Calculated properties

formula & theory & remark & adsorption energy at the step's foot, from the free atom (negative if bound) [eV] \\
\hline
a single Cu adatom at a close-packed step of Cu(100) & RPBE & the same calculation in r2SCAN+rVV10 missed its lab check on metal adatoms & -2.821 \\
a single Ir adatom at a B step (with a triangular microfacet), with Bi in every second site of its edge, of Ir(111) & r2SCAN+rVV10 & this method missed its lab check on metal adatoms; the adatom is metastable, as it's lower once it enters or rearranges the surface; the added element's arrangement is assumed & -6.199 \\
lone Ru adatom at an A step (square microfacet) of Ru(0001), with Ge at every third step-edge site & RPBE & the same calculation in r2SCAN+rVV10 missed its lab check on metal adatoms; functionals disagree on its spin; the added element's arrangement is assumed & -5.646 \\
Rh monomer at an A step, the kind with square microfacets, on Rh(111) & r2SCAN+rVV10 & this method missed its lab check on metal adatoms; the slab's magnetism may be an artefact & -5.431 \\
single Al atom adsorbed at a close-packed step of Mo(110) & GGA-PBEsol & the same calculation in r2SCAN+rVV10 missed its lab check on metal adatoms & -5.025 \\
a single Pt adatom at a B step (with a triangular microfacet) of Pt(111) & GGA-PBEsol & the same calculation in r2SCAN+rVV10 missed its lab check on metal adatoms & -5.833 \\